Computed values

## ZrTi3O8 in C222
GGA-PBE results
mixing enthalpy with respect to I41/amd TiO2 and I41/amd ZrO2: 18.24 meV/atom